formula  symmetry  system  functional  result
rhombohedral ordered Ge<sub>0.6</sub>Si<sub>0.4</sub>  R-3m  (0001) biaxial strain, ε = +4.5%  GFN1-xTB (tight binding)  lowest optical phonon at the zone centre (negative if imaginary) 45.93 cm⁻¹
tetragonal ZrNb<sub>3</sub>N<sub>4</sub>  I4/mmm  -  DFT (PBEsol)  volume 10.8 Å³/atom
cubic ordered Ta<sub>0.5</sub>Nb<sub>0.5</sub>Cr<sub>2</sub>  F-43m  -  MACE-MPA-0 (machine-learned potential)  formation energy -0.08 eV/atom
monoclinic Sr<sub>2</sub>Sb<sub>2</sub>O<sub>2</sub>S<sub>3</sub>  C2/m  (001) biaxial strain, ε = +2.4%  PBEsol+D3  volume 21.6 Å³/atom